K₂FeC₄O₄ in Fddd, Re at the Fe position (Re_{Fe}), 1 in 4 by r²SCAN => substitution energy 1.34 eV